| Compound | Case | Method | Mean coordination bond length ⟨Sr–O(phosphoryl)⟩ [Å] | Mean bond length from Sr to the ligand's alcohol OH [Å] | Average strontium–water bond length [Å] | Number of hydrogen bonds accepted from the solute by outer-shell water molecules | Count of accepted hydrogen bonds from outer-sphere water |
|---|---|---|---|---|---|---|---|
| aqueous [Sr(C2H4O7P2)(H2O)5]²⁻ | square antiprismatic, singlet, ligand bound by 1 alcohol OH and 2 phosphoryl O, protonated at coordinated alcohol O; ligand, in any protonation state: 1-hydroxyethane-1,1-diphosphonate | B3LYP-D4/C-PCM with 12 explicit outer waters | 2.604 | 2.628 | 2.667 | 5 | 14 |